Computed values

DFT-r2SCAN predicts that orthorhombic VMnMgS₄ [Imm2] has a worst-axis ρ0λ of 71.3 ×10⁻¹⁶ Ω m² and a current spin polarization of 100 %.